Computed values

Calculations on interstitial As in stibnite Sb2S3 in Pnma (in the growth that favours it most, with chemical potentials relative to the elements of 0 eV for As) with r²SCAN+rVV10 with HSE06 band edges (remark: a lower state may be missing; not checked against measurements) yield a defect formation energy of the -2 charge state for E_F at the valence band edge of 4.42 eV, a defect formation energy of the -3 charge state for E_F at the valence band edge of 5.54 eV and a defect formation energy at mid-gap of 1.38 eV.